Calculated properties

| compound | system | functional | remark | oxygen-silicon distance in the transition-state geometry, for the bond that forms [Å] | hydrogen-fluorine distance in the transition-state geometry, for the bond that forms [Å] | H-O separation at the saddle point (bond broken in the reaction) [Å] | F-Si separation at the saddle point (bond broken in the reaction) [Å] | lower bound on ν‡, the imaginary frequency at the saddle point [cm-1] |
|---|---|---|---|---|---|---|---|---|
| amorphous SiO₂ (4.1 F nm⁻²) | ligand transfer F* + HCOOH → HCOO* + HF, which hands HCOO to a top Si atom (originally bonded to 3 O and 1 F), 1.45 nm² supercell | r2SCAN+rVV10 | one patch of a glass that a learned potential made; the surface is metastable, as it has a lower form | 1.74 | 1.18 | 1.16 | 1.99 | 233 |